Calculated properties

We ran r²SCAN on HSE06 geometries on arsenic at the silicon position next to fluorine in an interstitial position (As_Si–F_i) in alpha-quartz silicon(IV) oxide (space group P3_221) (charge -1, spin 1/2, about C1 symmetry, nucleus: O with 1 Si at 1.60 Å and 1 As at 1.84 Å, 1.84 Å from the atom with the most spin) (remark: this charge is never the stable one) and found that its ¹⁷O quadrupole coupling constant is -5.60 MHz and its site spin magnetisation (Voronoi-cell integration) is 0.133 electrons.
When hydrogen in an interstitial position next to hydrogen in an interstitial position (H_i–H_i) in zircon-type hafnium(IV) silicate (charge -1, spin 1/2, about C2 symmetry, nucleus: O with 1 Si at 1.64 Å and 2 Hf at 2.12 to 2.31 Å, 1.98 Å from the atom with the most spin, mean of 2 alike) is calculated with DD-PBE0 on HSE06 geometries (remark: this charge is never the stable one; the sign means little, as η is near 1), the ¹⁷O quadrupole coupling constant is -2.89 MHz.
When carbon at the aluminum position next to hydrogen in an interstitial position (C_Al–H_i) in α-aluminum(III) oxide (charge +1, spin 1/2, about C1 symmetry, nucleus: O with 1 C at 1.38 Å and 3 Al at 1.97 to 2.17 Å, 1.38 Å from the atom with the most spin) is calculated with r²SCAN on HSE06 geometries (remark: this charge is never the stable one), the ¹⁷O quadrupole coupling constant is -9.09 MHz and the site spin magnetisation (Voronoi-cell integration) is 0.067 electrons.
We ran r²SCAN on HSE06 geometries on Cu on Ti's site in rutile TiO2 (space group P42/mnm) (charge +2, spin 5/2, about C1 symmetry, nucleus: O with 3 Ti at 1.91 to 2.00 Å, 3.51 Å from the atom with the most spin, mean of 2 alike) (remark: a lower, rearranged state exists) and found that its ¹⁷O quadrupole coupling constant is 1.50 MHz and its site spin magnetisation (Voronoi-cell integration) is 0.038 electrons.
When nitrogen at the oxygen position next to an oxygen vacancy (N_O–V_O) in monoclinic hafnium(IV) oxide (space group P2_1/c) (charge 0, spin 1/2, on the O site with 4 Hf at a mean 2.20 Å and the O site with 3 Hf at a mean 2.08 Å, about C1 symmetry, nucleus: O with 3 Hf at 2.05 to 2.12 Å, 3.62 Å from the atom with the most spin) is calculated with r²SCAN on HSE06 geometries, the ¹⁷O quadrupole coupling constant is 0.80 MHz and the site spin magnetisation (Voronoi-cell integration) is 0.043 electrons.
We ran r²SCAN on HSE06 geometries on As on Zr's site in monoclinic ZrO2 (space group P21/c) (charge -2, spin 1/2, about C1 symmetry, nucleus: O with 3 Zr at 2.05 to 2.16 Å, 2.91 Å from the atom with the most spin) (remark: this charge is never the stable one) and found that its ¹⁷O quadrupole coupling constant is -0.95 MHz and its site spin magnetisation (Voronoi-cell integration) is 0.013 electrons.
When silver at the gallium position (Ag_Ga) in monoclinic indium gallium zinc oxide (space group P2/m) (Ga and Zn ordered in rows, charge -1, spin 1/2, about Cs symmetry, nucleus: O with 2 Zn at 1.91 Å, 1 Ga at 1.96 Å and 1 Ag at 2.23 Å, 2.23 Å from the atom with the most spin) is calculated with r²SCAN on HSE06 geometries, the ¹⁷O quadrupole coupling constant is 0.36 MHz and the site spin magnetisation (Voronoi-cell integration) is 0.072 electrons.
When nitrogen in an interstitial position (N_i) in monoclinic hafnium zirconate (space group Pc) (polar orthorhombic phase, Hf and Zr in alternate (001) planes, charge -2, spin 1/2, about C1 symmetry, nucleus: O with 1 N at 2.05 Å, 3 Zr at 2.12 to 2.75 Å and 1 Hf at 2.14 Å, part of the defect, 2.05 Å from the atom with the most spin) is calculated with hybrid DFT (HSE06) (remark: this charge is never the stable one; the sign means little, as η is near 1), the ¹⁷O quadrupole coupling constant is -2.82 MHz and the asymmetry parameter of the electric-field-gradient (EFG) tensor is 0.98.